Simulation summary

r2SCAN predicts that LiHgPO₄ [P4̄2₁m, tetragonal] has a density of 5.86 g/cm³, an energy above competing phases of -5 meV/atom and a cohesive energy of 4.34 eV/atom.
r2SCAN predicts that Cu₂MnSiS₄ [I4̄, tetragonal] has a lowest optical vibration at Γ of 75 cm⁻¹.
r2SCAN+rVV10 predicts that CuInGeS₄ [I4̄, tetragonal] has a lowest optical vibration at Γ of 85 cm⁻¹ and a top vibration frequency of 400.1 cm⁻¹.
Meep, on r2SCAN gives CaPb2RuO6 [R-3] a wire-grid extinction ratio at 365 nm of 7.1 dB and a wire-grid transmittance at 365 nm of 76 %.
strained cells' levels (r2SCAN, without spin-orbit coupling) gives Y₃CuGeSe₇ [P6₃, hexagonal] an electrons' deformation potential of 1.9 eV.
G0W0 with spin-orbit coupling predicts that Mg₂CdTeSe₂ [Cmc2₁, orthorhombic] has a calculated band gap of 3.28 eV.
r2SCAN+U gives Ba₄MnTiO₈ [Cmmm, orthorhombic] a largest atomic moment of 2.64 μB, a magnetisation of 0.00 T and a lead of parallel spins over the best other order of -6 meV per magnetic atom.
r2SCAN+rVV10 predicts that Y₃Ni₄Zn₂(111) surface [Amm2, orthorhombic] (NM calculation) has a surface energy of 1.66 J/m2.
HSE06 predicts that K₆Ti₂O₇ [P2₁/c, monoclinic] has a calculated band gap of 4.95 eV.
r2SCAN+rVV10 predicts that LaAgIn₅(001) surface [P4/mmm, tetragonal] has a work function of 4.06 eV.
Boltzmann equation in r2SCAN gives FeCrTeO6 [P42nm] (remark: without scattering by spins) a ratio of the best direction's lattice thermal conductivity to the worst's at 300 K by the Boltzmann equation in r2SCAN of 1.08, a lattice thermal conductivity in r2SCAN at 300 K in the worst direction of 20.32 W/(m K) and a mean lattice thermal conductivity at 300 K by the Boltzmann equation in r2SCAN of 20.84 W/(m K).
r2SCAN+U predicts that triclinic NiV₂O₆(110) surface has a surface energy of 0.56 J/m2.
r2SCAN+rVV10 gives Cu₂InBSe₄ [I4̄, tetragonal] a density-of-states mass of the electrons of 0.12 mₑ, a density-of-states mass of the holes of 2.95 mₑ, an electrons' least distance to the next band, among the states near their edge of 1.05 eV, an electron mass in the lightest direction of 0.12 mₑ, an electron mass in the heaviest direction of 0.15 mₑ and a distance from the electrons' edge to the other spin's of 0.00 eV.
r2SCAN gives Cr3Si-type Ti₃Hg an energy of formation of -0.14 eV/atom.
Boltzmann equation in r2SCAN+U gives Ni34Mn3O40 [I4/mmm] a mean width of the phonons, as a share of their frequency, in r2SCAN+U at 300 K of 1.5 %.
HSE06 predicts that Na₃Mg₂SbS₆ [C2/m, monoclinic] has a birefringence at 248 nm on HSE06's bands of 0.133 and a refractive index at 248 nm on HSE06's bands of 2.85.